compound & symmetry & system & functional & remark & E_seg at the site nearest the fault plane, negative for binding [eV] \\
\hline
Ru (ruthenium) & P6₃/mmc & zinc on a ruthenium site at an I2-type (0001) stacking fault & r2SCAN & not checked against measurements; the reference site may not be converged & -0.462 \\